Computed values

Task: estimate the DFT (PBEsol) result for 3C-SiC (space group F-43m) (remark: doubtful: it includes the strain energy of another functional's geometry).
Answer: energy relative to the Cm structure -577.6 meV/atom